DFT results

r2SCAN meta-GGA gives orthorhombic V2Si (Pnma, #62) a ΔEf of -0.5 eV/atom. perturbation theory (r2SCAN) gives cubic CaPo (Fm-3m, #225) a high-frequency dielectric constant used as input to AMSET of 6.8. Boltzmann equation in r2SCAN gives tetragonal AgMg2GaTe4 (I-42m, #121) a Wigner coherence term as a fraction of the total lattice thermal conductivity at room temperature (r2SCAN, Boltzmann transport) of 2.69 %, an anisotropy factor κ_lat(max)/κ_lat(min) at room temperature from the BTE with the r2SCAN meta-GGA of 1.01, a smallest principal value of the lattice thermal conductivity tensor at room temperature from the Boltzmann transport equation with r²SCAN of 2.73 W/(m·K), a r2SCAN BTE mode-averaged phonon linewidth normalized by frequency at room temperature of 1.53 % and a lattice thermal conductivity (κxx + κyy + κzz)/3 at room temperature in r2SCAN of 2.7 W/(m·K). HSE06, on the structure from r2SCANh gives MgHgZn2S4 (I-4) an electronic contribution to the relative permittivity at the HSE06 level of 5.23. r2SCAN meta-GGA predicts that monoclinic Bi5Ti2O12 (C2/m, #12) has a computed bandgap of 0.0 eV. r2SCAN+rVV10 predicts that B3 BeS has a mass density of 2.37 g cm⁻³, an E_hull (compound itself excluded from the hull) of -1241 meV per atom and a cohesive energy Ec of 4.71 eV/atom. When it is measured, the density is 2.36 g/cm³ (ZnS type) and the cohesive energy is 4.33 eV per atom. r2SCAN+U gives tetragonal Mn3Ta2O8 (I4_1/a, #88) a mass density of 6.96 g cm⁻³ and an E_hull (compound itself excluded from the hull) of 24 meV per atom. r2SCAN meta-GGA gives tetragonal ordered Mg0.5Cd0.5Zr (P4mm, #99) (remark: the magnetic order is undecided) a maximum magnetic moment on an individual atom of 0.05 μ_B, a magnetisation μ0M of 0.02 T, a magnitude of the spin polarization at the Fermi level of 2 % and a ferromagnetic stabilization energy relative to the lowest competing magnetic order of 0.0 meV per magnetic atom. r2SCAN meta-GGA predicts that tetragonal Tc5Si3 (I4/mcm, #140) has a magnetic moment of 0.0 μB per atom. r2SCAN meta-GGA predicts that BaCu2Sb2 (P4/nmm) has a bulk elastic modulus of 64 GPa. HSEsol, of the electrons alone, at long wavelengths predicts that monoclinic Cs2Mg3SnP4 (Cm, #8) has a linear birefringence of 0.304 and a n of 2.553. Boltzmann equation in r2SCAN predicts that monoclinic SrCa5O6 (C2/m, #12) has an anisotropy factor κ_lat(max)/κ_lat(min) at room temperature from the BTE with the r2SCAN meta-GGA of 1.16, a smallest principal value of the lattice thermal conductivity tensor at room temperature from the Boltzmann transport equation with r²SCAN of 8.25 W/(m·K), a r2SCAN average phonon linewidth-to-frequency ratio at room temperature of 1.9 % and a lattice thermal conductivity (κxx + κyy + κzz)/3 at room temperature in r2SCAN of 8.9 W/(m·K). r2SCAN meta-GGA gives monoclinic Mn2VO5 (C2/c, #15) a magnetic moment of 0.0 μB per atom. r2SCAN meta-GGA predicts that LaTc2Ge2 (C2/m) has a magnetic moment of 0.0 μB per atom. r2SCAN meta-GGA gives Pt4Ag (R-3m) a ΔEf of 0.0 eV/atom. HSEsol predicts that monoclinic Mg2Zn2TeSe3 (C2, #5) has a mean atomic volume of 26 A^3/atom.